Calculated properties

[HSE06-D3(BJ)//r2SCAN+rVV10] bare α-quartz SiO2(0001), closed by siloxane bridges, reaction H2 → H* + H* (dissociative adsorption), 1.44 nm² cell (remark: r2SCAN+rVV10 missed its lab check on barriers; another bond may react more easily; may be largely strain): E(TS) − E(adsorbed reactants) = 3.15 eV, transition-state energy relative to the separated reactants = 3.10 eV, backward energy barrier = 0.72 eV
[HSE06-D3(BJ)//r2SCAN+rVV10] clean Si(001)-(2×1) with rebonded SB steps, reaction Ge2H6(g) → Ge2H5* + H* (dissociative adsorption) at the two atoms of the upper terrace's last dimer (bare Si and bare Si), in-plane supercell area 4.73 nm² (remark: r2SCAN+rVV10 missed its lab check on barriers; the steps were kept buckled, though a level form with spins is lower in some methods): surface reaction barrier from the adsorbed reactant, E_act = 0.50 eV, transition-state energy relative to the separated reactants = -0.46 eV, activation energy for the back reaction = 2.17 eV, Ea,overall (largest energy increase from any state to a later one) = 0.50 eV